First-principles data

Co5Si (space group Amm2) was studied in HSE06 (remark: doubtful: this method may have relaxed the cell to another structure than the given one), where its electronic density of states near the Fermi level (within about 0.4 eV) equals 0.301 states/eV per atom and its spin polarization near the Fermi level equals -34.40 %.